Simulation summary

[EAM (force field)] MgPtPd₄ in Cmmm, (010) facet, t_film = 5.8 Å: surface energy = 1.75 J/m^2
[rigid-ion Morse (force field)] ilmenite-type ZnSnO3 in R-3, (10-11) surface, 8.7 Å film: surface energy = 2.50 J/m^2
[SOGGA] MgPd3P in P21/m, (010) surface, 5.9 Å film (remark: doubtful: it includes the strain energy of another functional's geometry): surface energy = 1.29 J/m^2
[r2SCAN+SOC] PtSbTe in P2₁3, (001) facet, t_film = 9.8 Å (remark: doubtful: it includes the strain energy of another functional's geometry): surface energy = 0.39 J/m^2
[PET-OMat-S (machine-learned potential)] MgBeCd₂Te₄ in Cm, (010) facet, t_film = 4.4 Å: surface energy = 0.17 J/m^2
[rMS-RPBEl] LiVF₄ in Cmmm, (100) facet, t_film = 9.6 Å (remark: doubtful: it includes the strain energy of another functional's geometry): surface energy = 1.60 J/m^2
[HISS] Ru₅Rh in R32, (101̄0) facet, t_film = 4.0 Å (remark: doubtful: it includes the strain energy of another functional's geometry): surface energy = 3.30 J/m^2
[DFT-PBEsol] GaBN₂ in P3m1, (112̄0) facet, t_film = 5.7 Å: surface energy = 0.38 J/m^2
[GAM] Ag2Zn3Ga2 in C2/m, (001) surface, 6.5 Å film (remark: doubtful: it includes the strain energy of another functional's geometry): surface energy = 0.61 J/m^2
[r2SCAN+rVV10] Ag₂PdO₂ in C2/m, (110) facet, t_film = 11.3 Å (remark: doubtful: it includes the strain energy of another functional's geometry): surface energy = 1.66 J/m^2
[DFT-HSE06] Ti2Pt2In in P4/mbm, (100) surface, 11.0 Å film (remark: doubtful: it includes the strain energy of another functional's geometry): surface energy = 2.08 J/m^2
[DFT-PBEsol] ScNbSi in I4/mmm, (100) facet, t_film = 7.7 Å: surface energy = 2.09 J/m^2
[HISS] ScRuNiZn in F-43m, (110) surface, 6.4 Å film (remark: doubtful: it includes the strain energy of another functional's geometry): surface energy = 1.88 J/m^2
[PET-OMat-S (machine-learned potential)] BaCu₂Sb₂Se₆ in P1̄, (010) facet, t_film = 20.4 Å: surface energy = 0.07 J/m^2
[PET-OMat-S (machine-learned potential)] Ni₃Cu in P4/mmm, (110) facet, t_film = 8.7 Å: surface energy = 2.24 J/m^2
[DFT (LDA)] TeSe₅ in C2, (100) facet, t_film = 21.1 Å (remark: doubtful: it includes the strain energy of another functional's geometry): surface energy = 0.57 J/m^2
[r2SCAN+SOC] cubic Rb3Bi in Fm-3m, (110) surface, 9.5 Å film (remark: doubtful: it includes the strain energy of another functional's geometry): surface energy = 0.24 J/m^2
[DFT-r2SCAN] PdNiF₂ in R3̄m, (112̄0) facet, t_film = 8.6 Å (remark: doubtful: it includes the strain energy of another functional's geometry): surface energy = 0.67 J/m^2
[DFT-PBEsol] Cd2SnGeAs4 in I-4, (100) surface, 9.0 Å film: surface energy = 0.63 J/m^2
[HSEsol] CdCo₂F₆ in P3̄1m, (101̄0) facet, t_film = 13.4 Å (remark: doubtful: it includes the strain energy of another functional's geometry): surface energy = 0.79 J/m^2
[PET-OMAD-S (machine-learned potential)] BaCu₂Te₂ in Pnma, (010) facet, t_film = 6.6 Å: surface energy = 0.48 J/m^2
[DFT-HSE06] Ta3MoGa2C2 in P3m1, (11-20) surface, 4.6 Å film (remark: doubtful: it includes the strain energy of another functional's geometry): surface energy = 2.66 J/m^2
[PET-OMat-S (machine-learned potential)] Y3Fe2B2N3 in I4/mmm, (100) surface, 6.8 Å film: surface energy = 1.94 J/m^2
[DFT-PBEsol] SrB6 in Pm-3m, (110) surface, 14.8 Å film: surface energy = 3.06 J/m^2
[PET-OMat-S (machine-learned potential)] ScGa₂N₃ in Cmc2₁, (110) facet, t_film = 9.7 Å: surface energy = 1.38 J/m^2
[DFT (LDA)] LiP in P2₁/c, (010) facet, t_film = 9.8 Å (remark: doubtful: it includes the strain energy of another functional's geometry): surface energy = 0.87 J/m^2
[DFT-r2SCAN] GaAl₂As₃ in P6₃mc, (101̄0) facet, t_film = 10.4 Å: surface energy = 0.72 J/m^2
[DFT-r2SCAN] TaCo₂Ni in R3̄m, (0001) facet, t_film = 18.5 Å (remark: doubtful: it includes the strain energy of another functional's geometry): surface energy = 2.60 J/m^2
[DFT-HSE06] Cu₂SnS₂Se in Cmc2₁, (110) facet, t_film = 17.3 Å (remark: doubtful: it includes the strain energy of another functional's geometry): surface energy = 0.49 J/m^2
[DFT-r2SCAN] Na3Ca2TaO6 in Fddd, (001) surface, 4.9 Å film: surface energy = 1.16 J/m^2
[BEEF-vdW] BiAlO3 in Pnma, (100) surface, 5.4 Å film (remark: doubtful: it includes the strain energy of another functional's geometry): surface energy = 0.56 J/m^2
[vdW-DF-C09] Rb₂PdF₃Br in Amm2, (110) facet, t_film = 9.0 Å (remark: doubtful: it includes the strain energy of another functional's geometry): surface energy = 0.41 J/m^2